Calculated properties

Calculations on ScTe (space group P6_3/mmc, hexagonal) (+0.8% biaxial strain in the (0001) plane) with PET-OMat-S (machine-learned potential) (remark: without LO-TO splitting) yield a highest Γ-point phonon frequency of 210 1/cm.